Simulation summary

Task: estimate the HSE06 result for discandium carbide (Sc<sub>2</sub>C) [P-3m1] ((0001)-plane biaxial strain: -0.75%).
Answer: electronic DOS in a window of about ±0.2 eV centered on the Fermi energy 0.517 states/eV per atom, mean Fermi velocity ⟨v<sub>F</sub>⟩ 2.734 10⁵ m/s, E<sub>strain</sub> 1.672 meV/atom and average in-plane normal stress (+ tensile, − compressive) -2.039 GPa

Q: What does rev-vdW-DF2 give for strontium subnitride (Sr<sub>2</sub>N) [R-3m] (cell parameters taken from Ba<sub>2</sub>N)?
A: The electronic DOS in a window of about ±0.2 eV centered on the Fermi energy is 0.322 states/eV per atom and the mean Fermi velocity ⟨v<sub>F</sub>⟩ is 4.824 10⁵ m/s.